Crystal & Space group & System & Theory & Remark & Result \\
\hline
Cd5S3SeTe & Imm2 & - & HSE06 & - & formation energy -0.7 eV atom⁻¹ \\
FeRhPd & P4/nmm & (110) slab, slab thickness = 3.8 Å & r2SCAN & - & degree of spin polarisation around EF -50.99 %; largest on-site spin moment 3.380 Bohr magnetons \\
Mo3InS3 & P63/m & neutral molybdenum on the indium site (MoIn), 28 atoms/cell & r2SCAN & - & total magnetization of the cell 5 Bohr magnetons; largest on-site spin moment 2.942 Bohr magnetons \\
AgSeO3 & P21/m & sheet, 2 layers thick & HSE03 & - & average DOS within approximately ±0.2 eV of the Fermi level 0.400 states/eV per atom \\
YIr2P2 & P4/nmm & (100) surface, 4.1 Å film & r2SCAN+D3(BJ)-ATM & - & computed band gap 0.0 eV \\
Ga7P5Sb2 & Cm & indium substituting for gallium (InGa) (site 3 of 7), 1 of 21 replaced & MACE-MPA-0 (machine-learned potential) & - & substitution energy 0.2 eV \\
Mg3HfTi2N6 & C2/m & neutral Mg vacancy (site 1 of 2), 48-atom cell & r2SCAN+rVV10 & - & computed largest gap near EF 1.106 eV; computed electronic gap between occupied and empty levels 0.000 eV \\
Hf2Rh2Au & P4/mbm & (101) surface, 10.3 Å film & MACE-MPA-0 (machine-learned potential) & - & surface energy 1.6 J/m² \\
Mn2FeInN & P4/mmm & neutral iron vacancy (VFe), 30-atom host supercell, chemical potentials taken from the elemental phases & r2SCAN+rVV10 & doubtful: it includes the strain energy of another functional's geometry & formation enthalpy 0.3 eV \\
Ca2PtNi3 & R-3m & - & r2SCAN+SOC & - & average DOS within approximately ±0.4 eV of the Fermi level 0.735 states/eV per atom \\
MgLaCu & P-62m & - & r2SCAN & - & density 5.261 g/cm³; mean nearest-neighbour (NN) spacing 2.925 Å; closest atom–atom distance 2.717 Å \\
ZrTi2AgN & P4/mmm & hafnium substituting for zirconium (HfZr), x_Hf = 25% & r2SCAN & - & average DOS within approximately ±0.4 eV of the Fermi level 0.726 states/eV per atom \\